Simulation summary

1. Ca2ZnN2 (I4/mmm), neutral N vacancy: r2SCAN with the RPA's correction nitrogen vacancy energy E_vac with the random-phase approximation (RPA) correction 1.89 eV
2. MoHfN (No. 129), neutral V_N: r2SCAN with the RPA's correction nitrogen vacancy energy E_vac with the random-phase approximation (RPA) correction 3.44 eV
3. TaZr3N2 (No. 63), neutral V_N: r2SCAN with the RPA's correction nitrogen vacancy energy E_vac with the random-phase approximation (RPA) correction 3.44 eV
4. rock-salt hafnium nitride, neutral V_N: r2SCAN with the RPA's correction nitrogen vacancy energy E_vac with the random-phase approximation (RPA) correction 3.34 eV
5. NbScN2 (No. 194), neutral V_N: r2SCAN with the RPA's correction nitrogen vacancy energy E_vac with the random-phase approximation (RPA) correction 4.41 eV
6. Zr3YN4 (No. 221), neutral V_N: r2SCAN with the RPA's correction nitrogen vacancy energy E_vac with the random-phase approximation (RPA) correction 3.28 eV
7. Sc3Hf5N8 (R-3m), neutral N vacancy: r2SCAN with the RPA's correction nitrogen vacancy energy E_vac with the random-phase approximation (RPA) correction 3.92 eV
8. NbZr7N8 (No. 225), neutral V_N: r2SCAN with the RPA's correction nitrogen vacancy energy E_vac with the random-phase approximation (RPA) correction 3.19 eV